Calculated properties

OH-terminated α-cristobalite SiO2(101) with 4.9 single Si-OH groups per nm², band of the Si-O stretch of OH bonded to Si (the higher in wavenumber of 2 such; 3 modes per cell) at the reacting site after the step O-SiMe3* + Sn(NMe2)4 → O-Sn(NMe2)3* + SiMe3(NMe2) (earlier: SiMe3(NMe2) binds at O-H and loses NMe2 as HNMe2), supercell cross-section 1.6 nm² by r²SCAN+rVV10 (remark: such values missed their lab check in r2SCAN+rVV10; the product may have lower forms) => harmonic wavenumber of the band's lowest mode 949 cm-1, harmonic wavenumber of the band's highest mode 973 cm-1
Ir(111) (clean), band of the antisymmetric N-C stretch of CH3 bonded to N (mixed with the rock of CH3 bonded to N; the higher in wavenumber of 2 such; 3 modes per cell) at the reacting site after the step Hf(NMe2)4 → Hf(NMe2)3* + NMe2*, supercell cross-section 1.0 nm² by r²SCAN+rVV10 (remark: such values missed their lab check in r2SCAN+rVV10; the product may have lower forms) => harmonic wavenumber of the band's lowest mode 1133 cm-1, harmonic wavenumber of the band's highest mode 1168 cm-1
β-Si3N4(0001) (NH2: 6.0 nm⁻², NH: 6.0 nm⁻²), band of the bend of CH bonded to two C (the 5th highest in wavenumber of 9 such; 2 modes per cell) at the reacting site after the step N-H* + SiPh(OMe)3 → N-SiPh(OMe)2* + MeOH, supercell cross-section 1.5 nm² by r²SCAN+rVV10 (remark: such values missed their lab check in r2SCAN+rVV10; the product may have lower forms) => harmonic wavenumber of the band's lowest mode 989 cm-1, harmonic wavenumber of the band's highest mode 1004 cm-1
Mo(110) (clean), band of the antisymmetric deformation of CH3 bonded to N (the lower in wavenumber of 2 such; 2 modes per cell) at the reacting site before the step NMe2* → NMe* + CH3* (earlier: NMe2 is adsorbed alone), supercell cross-section 1.1 nm² by r²SCAN+rVV10 (remark: such values missed their lab check in r2SCAN+rVV10) => harmonic wavenumber of the band's lowest mode 1374 cm-1, harmonic wavenumber of the band's highest mode 1390 cm-1
Rh(111) (clean), band of the up-and-down vibration of H bonded to three Rh (4 modes per cell) at the reacting site after the step SiH3* → SiH2* + H* (earlier: SiH4 dissociates at its bond to H), supercell cross-section 1.0 nm² by r²SCAN+rVV10 (remark: such values missed their lab check in r2SCAN+rVV10; two H had left the Si atom beforehand, which the equation doesn't show; the product may have lower forms) => harmonic wavenumber of the band's lowest mode 1135 cm-1, harmonic wavenumber of the band's highest mode 1179 cm-1
OH-terminated monoclinic ZrO2(001) (7.5 bridging OH nm⁻²), band of the O-H stretch of hydrogen-bonded OH bonded to two Zr (the higher in wavenumber of 2 such; 2 modes per cell) at the reacting site after the step O-H* + SiMe3(NMe2) → O-SiMe3* + HNMe2, supercell cross-section 1.1 nm² by r²SCAN+rVV10 (remark: such values missed their lab check in r2SCAN+rVV10; the product may have lower forms) => harmonic wavenumber of the band's lowest mode 3420 cm-1, harmonic wavenumber of the band's highest mode 3451 cm-1
a-InGaZnO4 (6.9 OH/nm²), band of the bend of CH bonded to two C and O (mixed with the umbrella of CH3 bonded to C; 2 modes per cell) at the reacting site before the step O-AlMe(OiPr)* + H2O → O-Al(OH)(OiPr)* + CH4 (earlier: AlMe2(OiPr) monomer binds at O-H and loses Me as CH4), supercell cross-section 1.2 nm² by r²SCAN+rVV10 (remark: such values missed their lab check in r2SCAN+rVV10; one small patch, and a learned potential made the glass) => harmonic wavenumber of the band's lowest mode 1357 cm-1, harmonic wavenumber of the band's highest mode 1375 cm-1
hydroxyl-covered (0001) face of alpha-Al2O3 with 15.3 bridged OH groups/nm², band of the antisymmetric deformation of CH3 bonded to N (mixed with the antisymmetric deformation of CH3 bonded to Si; 4 modes per cell) at the reacting site before the step O-H* + O-SiMe2(NMe2)* → (O)2SiMe2* + HNMe2 (earlier: SiMe2(NMe2)2 binds at O-H and loses NMe2 as HNMe2), supercell cross-section 1.4 nm² by r²SCAN+rVV10 (remark: such values missed their lab check in r2SCAN+rVV10) => harmonic wavenumber of the band's lowest mode 1472 cm-1, harmonic wavenumber of the band's highest mode 1509 cm-1, harmonic wavenumber (as seen by a field normal to the surface) 1500 cm-1, harmonic wavenumber (as seen by a field parallel to the surface) 1489 cm-1